Task: estimate the DD-PBE0 on HSE06 geometries result for substitutional cobalt on the zirconium site (Co_Zr) in monoclinic zirconia [P21/c, monoclinic] (charge -1, spin 2, about C1 symmetry, nucleus: Co with 5 O at 1.89 to 2.30 Å, part of the defect and with the most spin) (remark: not checked against measurements).
Answer: quadrupolar coupling constant CQ of ⁵⁹Co 181 MHz